First-principles data

With rVV10, we obtain for monoclinic C5H4F2OS2 (space group C2/c, no. 15) ((100)-plane biaxial strain: +0.5%) (remark: doubtful) a m_e* of 2.35 m0.
With GGA-PBEsol, we obtain for cubic Pd3In (space group Pm-3m, no. 221) a density of states within about 0.2 eV of the Fermi energy of 0.829 states/eV per atom and a Fermi velocity averaged over the Fermi surface of 3.512 10⁵ m/s.
Calculations on Ca3Al3Si2TaO14 (space group P321) with r²SCAN (remark: doubtful) yield a m_e* of 2.29 m0.
With r²SCAN, we obtain for ZrPt2S3Se3 (space group P3m1) a calculated smallest direct gap of 1.028 eV.
Calculations on LiCa2AgP2 (space group P-6m2) with r²SCAN yield a C13 of 27.79 GPa, a C33 of 82.75 GPa, a C44 of 37.18 GPa, a VRH Poisson's ratio of 0.230, a longitudinal sound speed in the polycrystalline material of 5.719 km s⁻¹ and a S-wave velocity of the polycrystalline material of 3.388 km s⁻¹.
Experiment gives YCrO3 (Pnma) an ordered moment of 3 μB (orthorhombic perovskite, for Cr, neutron diffraction). With HSE, we obtain for YCrO3 (space group Pnma) (remark: not the ground state) a max. atomic spin moment m_s of 2.839 μB.
Calculations on rhombohedral Sc2PbZrO6 (space group R3, no. 146) with GW (G₀W₀@r2SCAN) yield a calculated smallest direct gap of 4.380 eV and a median energy of optical transitions of 8.182 eV.
Calculations on tetragonal BaAgSeF (space group P4/nmm, no. 129) with SevenNet-0 (machine-learned potential) yield a Voigt–Reuss–Hill shear modulus of 16.52 GPa, a polycrystalline Young's modulus (Hill) of 44.23 GPa, a C11 of 78.64 GPa, a C12 of 34.16 GPa, a C13 of 37.39 GPa and a C33 of 48.24 GPa.
With DFT-LDA, we obtain for cubic WRu (space group Pm-3m, no. 221) a density of states within about 0.2 eV of the Fermi energy of 2.031 states/eV per atom, a Fermi velocity averaged over the Fermi surface of 3.351 10⁵ m/s and a max. atomic spin moment m_s of 0.000 μB.
With PET-OMat-S (machine-learned potential), we obtain for triclinic ordered Al2Si0.5Ge0.5S5 (space group P1, no. 1) a Voigt–Reuss–Hill shear modulus of 17.39 GPa, a polycrystalline Young's modulus (Hill) of 41.75 GPa, a VRH Poisson's ratio of 0.201, a longitudinal sound speed in the polycrystalline material of 4.590 km s⁻¹, a S-wave velocity of the polycrystalline material of 2.809 km s⁻¹ and a Debye temperature Θ_D from the average sound velocity of 316.1 K.
With r²SCAN, we obtain for tetragonal RbKSc2P2O (space group I4mm, no. 107) an atomic volume of 22.9 A^3/atom.
With GGA-PBEsol, we obtain for ZnNi5 (space group Cmmm) a calculated energy band gap of 0.00 eV.